* SrPt4P6 [No. 12]: r2SCAN meta-GGA magnetic moment 0.00 μB per atom
* PbO2 [Fm-3m]: r2SCAN meta-GGA theoretical density 10.56 g/cc, ΔE vs. competing phases 120 meV per atom, E_coh 3.68 eV per atom, DOS at the Fermi level 0.13 per eV per atom [measured: PbO2 (P42/mnm): cohesive energy = 3.34 eV per atom (heats of formation); PbO2 (phase not stated): density = 9375 kg/m³ (tetragonal)]
* Pb2YSbO6 [C2]: r2SCAN meta-GGA formation energy from the elements -2.06 eV per atom
* Sr21Zn41Si3P40 [No. 143]: LAK theoretical density 4.35 g/cc, ΔE vs. competing phases 17 meV per atom
* Pd3B [No. 14], (011)-oriented surface: r2SCAN meta-GGA surface energy σ 1.47 J/m^2
* NbGa3 [No. 139]: r²SCAN+rVV10 magnetic moment 0.00 μB per atom
* GdZr6WO16 [I422]: HSEsol formation energy from the elements -3.43 eV per atom
* RhPdGa [No. 62], (013)-oriented surface: RPBE adsorption energy of atomic carbon at the GGA-RPBE level 2.36 eV
* K3Mn2Si2O8 [P-4]: r²SCAN+U calculated minimum vertical gap between the valence and conduction bands 0.94 eV
* MoAu2B4 [P-3m1], (0001) surface: r2SCAN meta-GGA work function φ 5.61 eV
* Re3GeAs6 [No. 139]: r²SCAN+rVV10 magnetic moment 0.00 μB per atom
* ScHfN [P3m1]: r2SCAN meta-GGA theoretical density 8.36 g/cc, E_coh 6.42 eV per atom, DOS at the Fermi level 0.464 per eV per atom
* SrPb2NdGaTi3O12 [No. 1]: r2SCAN meta-GGA bulk modulus B_0 150 GPa
* LuBi3O6 [No. 2]: r²SCAN+U magnetic moment 0.00 μB per atom
* IrGe2 [Fm-3m], (111) surface: r2SCAN meta-GGA H adsorption energy (r2SCAN) -0.32 eV
* BeSi4Te [No. 156]: r²SCAN+rVV10 formation energy from the elements -0.03 eV per atom
* Hf3InPbB4 [P3m1]: r2SCAN meta-GGA theoretical density 11.38 g/cc, ΔE vs. competing phases 59 meV per atom, E_coh 6.18 eV per atom, DOS at the Fermi level 0.23 per eV per atom
* Zr3Au2C2 [No. 166], (0001)-oriented surface: RPBE (remark: on (0001), next to Au) activation barrier E_a for dissociating gaseous H2O on the surface, calculated with the RPBE functional 1.73 eV, transition-state energy E_TS for dissociative adsorption of H2O with the RPBE functional 1.73 eV
* SrY2Sc2HfO6(O2)3 [No. 8]: r2SCAN meta-GGA theoretical density 5.44 g/cc, E_coh 6.28 eV per atom
* As9S7 [No. 1]: r²SCAN+rVV10 bulk modulus B_0 12 GPa
* AgAl12 [No. 148]: r2SCAN meta-GGA bulk modulus B_0 94 GPa
* Li2Mg3Hg3SiS9 [No. 8]: r2SCAN meta-GGA theoretical density 4.09 g/cc, ΔE vs. competing phases 53 meV per atom, E_coh 3.27 eV per atom
* Y11GeW12O48 [No. 1]: r²SCAN+U theoretical density 7.17 g/cc, ΔE vs. competing phases 93 meV per atom
* ZnGeP2 [No. 115]: r2SCAN meta-GGA theoretical density 4.18 g/cc, ΔE vs. competing phases 28 meV per atom, E_coh 3.29 eV per atom [measured: ZnGeP2 (chalcopyrite, I-42d): density = 4.175 g/cm³]